Computed values

Formula	Space group	Case	Functional	Remark	Result
Si₂N₂O	Cmc2₁, orthorhombic	oxygen–hydrogen defect pair (O_N–Hᵢ), charge -1, spin 1/2, about C1 symmetry, nucleus: Si with 1 O at 1.76 Å, 3 N at 1.77 to 1.82 Å and 1 Si at 2.48 Å, with the most spin	r2SCAN on HSE06 geometries	this charge is never the stable one	spin density integrated over the atom's Voronoi cell 0.305 electrons
α-quartz SiO₂	P3₂21, trigonal	chromium on the silicon site (CrSi), charge -1, spin 3/2, about C2 symmetry, nucleus: Si with 4 O at 1.57 to 1.63 Å, 3.2 Å from the atom with the most spin, mean of 2 alike	DD-PBE0 on HSE06 geometries	-	spin density integrated over the atom's Voronoi cell 0.007 electrons
zinc-blende SiGe	F-43m	vacancy of Ge, an ordered alloy, charge -2, spin 1, about D2d symmetry, nucleus: Ge with 4 Si at 2.40 to 2.43 Å, 2.43 Å from the atom with the most spin, mean of 8 alike	r2SCAN on HSE06 geometries	a lower, rearranged state exists; the state is in doubt	spin density integrated over the atom's Voronoi cell 0.020 electrons
β-Si₃N₄	P6₃/m, hexagonal	interstitial nitrogen (Nᵢ), charge 0, spin 1/2, about Cs symmetry, nucleus: Si with 4 N at 1.68 to 1.71 Å, 1.68 Å from the atom with the most spin	r2SCAN on HSE06 geometries	-	spin density integrated over the atom's Voronoi cell 0.023 electrons
baddeleyite-type HfO₂	-	silicon–vacancy defect pair (SiHf–VO), charge -1, spin 1/2, on the O site with 3 Hf at a mean 2.08 Å, about C1 symmetry, nucleus: Hf with 6 O at 2.02 to 2.27 Å and 1 Si at 2.75 Å, 2.75 Å from the atom with the most spin	PBEsol on HSE06 geometries	-	spin density integrated over the atom's Voronoi cell 0.136 electrons
monoclinic ZrO₂	-	fluorine on the oxygen site (FO), charge 0, spin 1/2, on the O site with 3 Zr at a mean 2.09 Å, about C1 symmetry, nucleus: Zr with 7 O at 2.08 to 2.27 Å, 3.25 Å from the atom with the most spin	hybrid DFT (HSE06)	-	spin density integrated over the atom's Voronoi cell 0.156 electrons; s-projected spin magnetization within the atom's PAW sphere 0.011 electrons; Np↑ − Np↓ in the atom's PAW sphere 0.001 electrons; Nd↑ − Nd↓ in the atom's PAW sphere 0.109 electrons; f-projected spin magnetization within the atom's PAW sphere 0.001 electrons
3C-SiC	-	silicon monovacancy (VSi), 3C polytype, charge -1, spin 3/2, about Td symmetry, nucleus: Si with 4 C at 1.88 to 1.89 Å, 4.65 Å from the atom with the most spin, mean of 12 alike	DD-PBE0 on HSE06 geometries	-	spin density integrated over the atom's Voronoi cell 0.005 electrons
Si	-	gold–nitrogen defect pair (AuSi–NSi), charge +1, spin 1/2, about C1 symmetry, nucleus: Si with 3 Si at 2.33 to 2.36 Å and 1 Au at 2.42 Å, with the most spin	PBEsol on HSE06 geometries	-	spin density integrated over the atom's Voronoi cell 0.149 electrons